{"formula": "β-gallia", "case": "complex of a Ga-site vacancy and a Sn substitutional on Ga, in the lowest form on its migration path", "xc": "r2SCAN meta-GGA", "remark": "depends on the cell's size; not checked against measurements", "trace of the relaxation volume tensor for q = -2, E_F at the VBM [Å3]": 7.8, "defect relaxation volume in charge state -2 at E_F = E_CBM [Å3]": -6.6}